Crystal	Functional	Result
B-segregated Σ3(112) Ir GB (2-fold cell, interstitial site 1)	r2SCAN meta-GGA	mean segregation energy ΔE_seg per point defect -1.67 eV; grain boundary energy 0.208 J/m^2; excess free volume 0.340 Å; specific resistance 0.5176 fΩ m²
F-doped Ir Σ3(111) GB (substitution at the open site, 2-fold cell)	r2SCAN meta-GGA	mean segregation energy ΔE_seg per point defect -1.51 eV; excess free volume 1.17 Å; specific resistance 0.957 fΩ m²
a Σ13(510) grain boundary in Cu, second form	PET-MAD (a learned potential, grain ang: 20, relaxed ang: 15)	grain boundary energy 1.04 J/m^2; excess free volume 0.306 Å
chemisorbed oxygen on Pt(111) dosed at 400 K with 30 L of O₂	PET-MAD (a learned potential)	differential adsorption energy of atomic oxygen at the coverage reached -0.794 eV; average E_ads of O -1.58 eV
As for Si in plane 2 (site 3, with 4 Si as neighbours) at a contact of amorphous Ni0.50Si0.50 on Si, sample 4	PET-MAD (a learned potential, unrelaxed)	segregation energy with respect to a bulk site -0.281 eV
O adsorbed on monolayer Ni on Zn/Cu(111) under +2% strain	PET-MAD (a learned potential)	adsorption energy E_ads of O at 1/4 monolayer -3.72 eV; oxygen adsorption energy for the coverage step from 1/4 to 1/2 ML -2.86 eV; adsorption energy of oxygen on increasing the coverage from 1/2 to 1 ML -1.25 eV; out-of-plane O vibration frequency at 1/4 monolayer 501 cm⁻¹
Ga_Ge substitutional defect with 7 Ti, 1 Ge and 1 Si neighbours in the a-Ti₀.₅₀(Si,Ge)0.50 contact layer on Si₀.₅Ge₀.₅ (site 6 of sample 4)	r2SCAN (VASP, relaxed)	segregation energy with respect to a bulk site -0.292 eV; electron barrier height shift -0.0253 eV; dopant-induced volume change 0.200 Å^3
copper Σ11(332) boundary hosting sulfur in interstitial void no. 1	PET-MAD (a learned potential)	mean segregation energy ΔE_seg per point defect 0.146 eV; grain boundary energy 0.847 J/m^2; excess free volume 0.657 Å